Computed values

| Formula | Space group | System | Method | Remark | Result |
|---|---|---|---|---|---|
| FeCoNiAl | F4̄3m | neutral cobalt-on-aluminum antisite defect (Co(Al)), 32-atom cell | DFT-PBEsol | doubtful | total spin magnetic moment of the cell 37.27 Bohr magnetons |
| 2H-ScCuO₂ | - | calcium-on-scandium substitution (Ca(Sc)), 1 in 8 | DFT-PBEsol | - | total spin magnetic moment of the cell 1 Bohr magnetons; maximum site-projected spin moment 0.107 Bohr magnetons |